DFT results

* zinc oxide, Cu–N defect pair (Cu_Zn–N_O), charge -1, spin 1/2, about C3v symmetry, nucleus: Zn with 4 O at 1.95 to 1.98 Å, 3.25 Å from the atom with the most spin, mean of 3 alike: HSE ⁶⁷Zn quadrupolar coupling constant CQ -2.92 MHz, EFG asymmetry (Vxx − Vyy)/Vzz 0.04, Voronoi spin population of the atom 0.002 electrons, spin-up minus spin-down p occupation in the atom's PAW sphere 0.001 electrons, d-projected spin magnetization within the atom's PAW sphere 0.001 electrons